Calculated properties

Q: What does PET-OMat-S (machine-learned potential) give for Ag1 Li2 Na2 Rb3 Te4 [Fmm2]?
A: The formation energy is -0.8 eV atom⁻¹.

Task: estimate the HSE06 hybrid DFT result for Mg2CdTe3 [I4/mmm].
Answer: formation energy -0.8 eV atom⁻¹

Q: What does vdW-DF-cx give for Al5 Pt2 Ti1 [I4/mmm]?
A: The formation energy is -0.7 eV atom⁻¹.

Q: What does r2SCAN meta-GGA give for Br6 Cs1 V1 [F4̄3m]?
A: The formation energy is -1.2 eV atom⁻¹.

Task: estimate the SOGGA result for PtS [F-43m].
Answer: formation energy 0.0 eV atom⁻¹
In the lab, PtS (cooperite, P42/mmc) shows a formation enthalpy of -81.6 kJ/mol.

Task: estimate the HSE06 hybrid DFT result for Ca1 Ni1 Si2 [Cmcm].
Answer: formation energy -0.6 eV atom⁻¹

Task: estimate the DFT (PBEsol) result for La1 Mg2 Sr1 [Fm3̄m].
Answer: formation energy 0.0 eV atom⁻¹

Q: What does DFT-LDA give for Pt4 Rh1 Sc5 [P4/mmm] (remark: doubtful: it includes the strain energy of another functional's geometry)?
A: The formation energy is -1.2 eV atom⁻¹.

Q: What does HSE06 hybrid DFT give for Co1 In2 Pd3 [Cm] (remark: doubtful: it includes the strain energy of another functional's geometry)?
A: The formation energy is -0.5 eV atom⁻¹.

Task: estimate the PET-OMat-S (machine-learned potential) result for RuCo4Si5 [Cmmm].
Answer: formation energy -0.4 eV atom⁻¹

Q: What does SevenNet-l3i5 (machine-learned potential) give for Fe15 Mn1 [Pm3̄m]?
A: The formation energy is 0.0 eV atom⁻¹.

Task: estimate the r2SCAN+D3(BJ) result for C₁₀H₁₂N₂Te₄ [P1̄] (remark: doubtful: it includes the strain energy of another functional's geometry).
Answer: formation energy 0.1 eV atom⁻¹

Task: estimate the PET-MAD-S 1.6 (machine-learned potential) result for Nb1 Tl1 Zn2 [P4/mmm].
Answer: formation energy 0.0 eV atom⁻¹

Task: estimate the HSE06 hybrid DFT result for As1 Li2 S4 Tl1 [I4̄2m].
Answer: formation energy -0.7 eV atom⁻¹

Q: What does rMS-RPBEl give for Au3 Cu1 [Pm3̄m]?
A: The formation energy is 0.0 eV atom⁻¹.
In experiments on Au3 Cu1 (phase not stated), the formation enthalpy is -16.1 kJ/mol (298 K).

Q: What does MS-PBEl give for Nb1 Re4 W2 [I4mm] (remark: doubtful: it includes the strain energy of another functional's geometry)?
A: The formation energy is 0.1 eV atom⁻¹.

Task: estimate the vdW-DF2 result for Ca1 Fe1 Os1 P2 [I4̄m2] (remark: doubtful: it relaxed to a cell whose proportions differ from the given one's by over 8%).
Answer: formation energy -0.6 eV atom⁻¹

Task: estimate the DFT (PBEsol) result for O6 U1 V2 [C2/m].
Answer: formation energy -2.7 eV atom⁻¹

Task: estimate the TM result for Cr3 Ir1 [Immm] (remark: doubtful: it includes the strain energy of another functional's geometry).
Answer: formation energy 0.1 eV atom⁻¹

Q: What does RPA@r2SCAN give for B12 Ta1 [Fm3̄m]?
A: The formation energy is 0.0 eV atom⁻¹.

Q: What does SevenNet-l3i5 (machine-learned potential) give for Al5 Ni4 Pt1 [P4/m]?
A: The formation energy is -0.7 eV atom⁻¹.

Q: What does DFT (PBEsol) give for VRu4Ge3 [I4/mmm]?
A: The formation energy is -0.3 eV atom⁻¹.

Task: estimate the PET-MAD-S 1.6 (machine-learned potential) result for W3TiC2Ge2 [P3m1].
Answer: formation energy -0.2 eV atom⁻¹

Task: estimate the HSE06 hybrid DFT result for O6 Sb1 Sc1 Zn2 [R3] (remark: doubtful: it includes the strain energy of another functional's geometry).
Answer: formation energy -2.1 eV atom⁻¹